Calculated properties

Within HSE06 on r²SCAN geometries, an O atom (bonded to 3 In; 3.12 Å from the defect) at an O vacancy holding two H (charge +2; as one H on metal and a hydroxyl; the missing O was bonded to 2 In, 1 Ga and 1 Zn; nearest metals Zn at 2.0 Å, Ga at 2.1 Å, In at 2.6 Å, In at 2.7 Å and Ga at 3.3 Å) in amorphous InGaZnO4 of low density (4.75 g/cm³) (remark: such values missed their lab check; a learned potential made the glass) is found to have a quadrupole coupling C_Q of ¹⁷O of 5.58 MHz.

substitutional zirconium at the Hf site in the 180° polarization domain wall lying on (100) in Pca2_1 Hf0.5Zr0.5O2 (with the tetragonal pattern reversed and the polar layers in register, cations ordered in planes that alternate along c, charge 0, defect at (0, 0, 0) of the non-polar parent's cell, one defect per 51 Å² of wall) was studied in r²SCAN+rVV10 (remark: not checked against measurements), where its binding energy to the wall (positive if they attract) equals 0.034 eV and its size of its energy difference between the two domains equals 0.000 eV.

A full inhibitor layer of benzaldehyde (bound by benzaldehyde + H* → C7H7O*) on a-SiO2 (4.1 OH/nm²) (lateral cell area 1.45 nm², 3.4 molecules per square nanometre) was studied in r²SCAN+rVV10 (remark: one patch of a glass that a learned potential made; the slab has a lower form; this layer may not form), where its diameter of the widest opening once the most weakly held molecule is removed equals 3.8 Å, its fraction of the surface covered by the molecules' van der Waals spheres equals 0.85, its diameter of the widest opening equals 2.9 Å and its mean height of the molecules' top atoms above the surface equals 5.0 Å.

Within r²SCAN, interstitial H near the interface of HfO2/SiO2 on Si(110) (2.7 Å into the amorphous SiO2 from interface 3, the second interface of SiO2 with HfO2, bonded to 1 O at charge +1, bonded to 1 Hf at charge -1) (remark: one site in one model; shallow levels aren't counted; its depth differs with its charge) is found to have a stable charge with the Fermi level at the VBM of Si of 1 e and a stable charge with the Fermi level at the CBM of Si of -1 e.

Within r²SCAN ΔSCF on r²SCAN+rVV10 geometries, a surface Ti atom (bonded to H and 8 Si, and to C of the adsorbate; level with the adsorbate-free surface's top heavy atom) beside intact adsorbed AlEt3 on bare, unpassivated (001) surface of the C54 polymorph of TiSi2 (coverage = 0.64/nm2) (remark: its lab check passed, but had no case like this; the thin slab distorts; the surface is metastable, as it has a lower form) is found to have a core-level Ti 2p3/2 binding-energy shift (relative to the substrate's own line) of 0.54 eV, an initial-state part of the Ti 2p3/2 shift (relative to the substrate's own line) of 0.93 eV and a final-state (screening) part of the Ti 2p3/2 shift (relative to the substrate's own line) of -0.39 eV.

Mo(111): BH2OC(CH3)(CHC(CH3)(O))* -> BHOC(CH3)(CHC(CH3)(O))* + H* was studied in rev-vdW-DF2 (remark: this method missed its lab check), where its activation barrier from the adsorbed reactant equals 0.03 eV and its energy of the transition state relative to the gas-phase reactant equals -2.98 eV.

Si–N bond scission by water in the aqueous phase for silicon oxynitride modeled as the Si(OSiH3)2(NH2)-NHSiH3 cluster (associative route in pure H₂O, 3 explicit waters in addition to the reactants) was studied in ωB97M-V/SMD//B3LYP-D4 (remark: this method missed its lab check), where its electronic energy of the reactant complex relative to the separated reactants equals -33.1 kJ/mol, its electronic energy of the first transition state relative to the separated reactants (Si-O forms and 3 H transfers) equals 21.6 kJ/mol, its electronic energy of the first intermediate relative to the separated reactants (adduct) equals -78.5 kJ/mol, its electronic energy of the second transition state relative to the separated reactants (2 H transfers) equals -10.2 kJ/mol, its electronic energy of the second intermediate relative to the separated reactants (adduct) equals -37.8 kJ/mol and its electronic energy of the third transition state relative to the separated reactants (Si-N breaks) equals -33.9 kJ/mol.

Within r²SCAN+rVV10, Na single atom on suspended monolayer h-BN with a single V_B defect (remark: not checked against measurements; leaving the opening costs more) is found to have a barrier to pass through the sheet from where it lands of 3.16 eV.